- Na4BrCl3 in Pm-3m: DFT-r2SCAN enthalpy of formation -2.04 eV/atom
- CaGeP2 in I-42d, No. 122: MS0 enthalpy of formation -0.60 eV/atom
- Ru3Ga in I4/mmm, No. 139: MACE-MPA-0 (machine-learned potential) enthalpy of formation 0.01 eV/atom
- Ti4RuPd in P4/mmm, No. 123: DFT-PBEsol enthalpy of formation -0.50 eV/atom
- BaSrLaCa3 in I4/mmm, No. 139: mBEEF (remark: doubtful: it includes the strain energy of another functional's geometry) enthalpy of formation 0.09 eV/atom
- NaAlSe2 in I-42d: DFT-PBEsol enthalpy of formation -1.01 eV/atom
- ordered In0.25Ga0.75Sb in R3m, No. 160: PET-MAD-S 1.6 (machine-learned potential) enthalpy of formation -0.22 eV/atom
- Sn2Ge3Si3 in R3m: revTPSS (remark: doubtful: it includes the strain energy of another functional's geometry) enthalpy of formation 0.11 eV/atom
- MgAgPtZn in F-43m, No. 216: MACE-MPA-0 (machine-learned potential) enthalpy of formation -0.46 eV/atom
- In6AsP2Sb3 in C2/m, No. 12: DFT-r2SCAN enthalpy of formation -0.07 eV/atom
- Cs2SeF2Br2Cl2 in Fmmm: PET-MAD-S 1.6 (machine-learned potential) enthalpy of formation -1.65 eV/atom
- Ag3Ge in Pm-3m: DFT-PBEsol enthalpy of formation 0.07 eV/atom
- MgCu2SiTe4 in I-42m: DFT-PBEsol enthalpy of formation -0.23 eV/atom
- LiPtH in P4/mmm, No. 123: DFT-HSE06 enthalpy of formation -0.50 eV/atom
- Al6BAs7 in R3m, No. 160: DFT-PBEsol enthalpy of formation -0.28 eV/atom
- Zr2AgAl in Pmm2, No. 25: TM (remark: doubtful: it includes the strain energy of another functional's geometry) enthalpy of formation -0.23 eV/atom
- Mo2B3 in Imm2, No. 44: PET-OMat-S (machine-learned potential) enthalpy of formation -0.40 eV/atom
- Zr2GaC in P63/mmc: r2SCAN+rVV10 enthalpy of formation -0.87 eV/atom
- BaSnF4 in P4/mmm: MS1 enthalpy of formation -2.99 eV/atom
- Hf2ZrInC in P4/mmm, No. 123: SG4 enthalpy of formation -0.57 eV/atom
- Pd2GeSi in Pmc21: MACE-MPA-0 (machine-learned potential) enthalpy of formation -0.49 eV/atom
- K3Cu3Sb2 in R-3m, No. 166: DFT (LDA) enthalpy of formation -0.21 eV/atom
- Au3Pt in I4/mmm, No. 139: PET-MAD-S 1.6 (machine-learned potential) enthalpy of formation 0.03 eV/atom
- Zr3S4Se2 in P3m1, No. 156: r2SCAN+D3(BJ) enthalpy of formation -1.78 eV/atom